Simulation summary

Crystal  System  Functional  Remark  Result
gas-phase dissociative ionization e⁻ + Ir(acac)2 → Ir(acac)⁺ + acac + 2 e⁻  acac: acetylacetonato  r2SCAN-D4//ωB97X-D3(BJ)  not checked against measurements  0 K thermochemical limit for the reaction 12.00 eV
rearranged form of bare C54-TiSi2(001), after adsorbing 5.1 Cl per nm²  1.57 nm² slab cell  RPBE//r2SCAN+rVV10  a rebuilt layer, which a real surface needn't reach  work function (WF) 5.68 eV; work function change upon surface modification 1.38 eV
amorphous HfO2 with 6.7 OH per nm²  O atom (bonded to N) of intact adsorbed N2O, coverage 0.84 per nm²  HSE06 ΔSCF on r2SCAN+rVV10 geometries  its lab check passed, but had no case like this; one small patch, and a learned potential made the glass; less sure, as electrons probably drifted into a level that the hole pulls down  O 1s core-level binding energy (CLBE, from the surface's pre-adsorption vacuum level, aligned to one measured peak) 540.20 eV; O 1s CLS relative to the substrate component 5.85 eV
clean α-Al2O3(0001) surface  ordered monolayer of the thiol C6H5F9S (R-SH → RS* + H*, R = 1H,1H,2H,2H-perfluorohexyl, H* on a surface anion), areal density 3.41 nm⁻², 2-molecule supercell  rev-vdW-DF2  not checked against measurements  reaction energy per molecule relative to the uncoated surface and gas-phase molecules (negative = favorable) -1.95 eV; area-normalized reaction energy with respect to the uncoated substrate and the vapor (negative values favorable) -6.6 eV/nm²